Simulation summary

crystal & space group & case & method & result \\
\hline
N$_{11}$Si$_6$Y$_3$ & P4bm & (110) in-plane biaxial strain of -0.75% & PET-MAD-S 1.6 (machine-learned potential) & energy relative to the unstrained cell 1.541 meV/atom; mean in-plane stress, positive in tension -2.781 GPa \\
tantalum niobium phosphide (TaNb$_3$P$_4$) & Pmm2 & biaxially strained by +2.4% in the (010) plane, cell otherwise fixed & PBEsol & energy relative to the unstrained cell 23.53 meV/atom; mean in-plane stress, positive in tension 9.864 GPa \\
SeSn$_2$Te & P4/mmm & (100) in-plane biaxial strain of +0.75% & LDA & energy relative to the unstrained cell 1.023 meV/atom; mean in-plane stress, positive in tension 0.776 GPa \\
CHf$_2$Si & R$\bar{3}$m & (0001) in-plane biaxial strain of +1% & SevenNet-0 (machine-learned potential) & energy relative to the unstrained cell 2.174 meV/atom; mean in-plane stress, positive in tension 2.189 GPa \\
Ru-Ir compound RuIr & P$\bar{6}$m2 & biaxially strained by -3.6% in the (0001) plane, cell otherwise fixed & CHGNet 0.3.0 (machine-learned potential) & energy relative to the unstrained cell 93.24 meV/atom; mean in-plane stress, positive in tension -31.29 GPa \\
GeSe$_2$Sn & R$\bar{3}$m & (0001) in-plane biaxial strain of -1% & PBE & energy relative to the unstrained cell 1.432 meV/atom; mean in-plane stress, positive in tension -0.911 GPa \\
sphalerite (zinc sulphide) & - & biaxially strained by +1% in the (001) plane, cell otherwise fixed & CHGNet 0.3.0 (machine-learned potential) & energy relative to the unstrained cell 1.398 meV/atom; mean in-plane stress, positive in tension 1.135 GPa \\
AgPd6AuSn4 & C2/m & -1% biaxial strain in the (001) plane & PET-OMAD-S (machine-learned potential) & energy relative to the unstrained cell 0.729 meV/atom; mean in-plane stress, positive in tension -0.684 GPa \\
B1 potassium fluoride & - & (111) in-plane biaxial strain of +2.4% & PBE+D3(BJ) & energy relative to the unstrained cell 2.765 meV/atom; mean in-plane stress, positive in tension 1.133 GPa \\
titanium orthosilicate & Cmmm & biaxially strained by +1.5% in the (001) plane, cell otherwise fixed & PBEsol & energy relative to the unstrained cell 6.130 meV/atom; mean in-plane stress, positive in tension 7.424 GPa \\
W4Te3S5 & - & sheet, -0.75% biaxial strain in its plane & PET-OMat-S (machine-learned potential) & energy relative to the unstrained cell 1.380 meV/atom; mean in-plane stress, positive in tension -0.901 N/m \\
CNNbTa & P3m1 & uniaxial strain ε = +0.5% along [1$\bar{1}$00] & PET-OMAD-S (machine-learned potential) & energy relative to the unstrained cell 0.379 meV/atom; uniaxial stress, positive in tension 2.125 GPa \\